C diffusing along the Σ11 (113)[1-10] STGB of fcc Au was studied in DFT (r2SCAN) (remark: this method missed its lab check), where its interstitial C migration energy along [1-10] equals 0.60 eV and its interstitial C migration energy along [33-2] equals 0.79 eV. C diffusion along the Cu(111)/N-terminated WC-type TaN(0001) coincidence interface (commensurate 4:3 interface supercell, rotated 30°, TaN strained -0.6%/-0.6%) was studied in RPBE (remark: the same calculation in r2SCAN missed its lab check; an idealized interface), where its interstitial C migration energy along [-101] equals 0.93 eV and its interstitial C migration energy along [1-21] equals 0.93 eV. intergranular diffusion of C along the Σ5 (210)[001] symmetrical tilt boundary in fcc Cu was studied in DFT (PBEsol) (remark: the same calculation in r2SCAN missed its lab check), where its interstitial C migration energy along [001] equals 0.65 eV and its interstitial C migration energy along [1-20] equals 1.00 eV. Within DFT (PBEsol), C diffusion along the coincidence interface of Ru(0001) with N-terminated WC-type TaN(0001) (commensurate 16:13 interface supercell, rotated 13.9°, TaN strained 2.2%/2.2%) (remark: the same calculation in r2SCAN missed its lab check; an idealized interface) is found to have an interstitial C migration energy along [2-1-10] of 1.65 eV and an interstitial C migration energy along [01-10] of 1.65 eV. C diffusion along the coincidence interface of Ru(0001) with β-Si3N4(0001) (commensurate 25:3 interface supercell, rotated 30°, Si3N4 strained 2.6%/2.6%) was studied in RPBE (remark: the same calculation in r2SCAN missed its lab check; an idealized interface), where its interstitial C migration energy along [2-1-10] equals 1.50 eV and its interstitial C migration energy along [01-10] equals 1.50 eV. Within RPBE+D4, C diffusion along the coincidence interface of Ir(111) with two sheets of graphene (13 surface cells on 16 of graphene, rotated 13.9°, with graphene strained by -0.5% and -0.5%) (remark: the same calculation in r2SCAN missed its lab check; an idealized interface) is found to have an interstitial C migration energy along [-101] of 0.96 eV and an interstitial C migration energy along [1-21] of 0.96 eV. Within RPBE, C diffusion along the Σ11 (332)[1-10] symmetric tilt grain boundary in bcc Mo (remark: the same calculation in r2SCAN missed its lab check) is found to have an interstitial C migration energy along [1-10] of 2.03 eV and an interstitial C migration energy along [11-3] of 1.18 eV.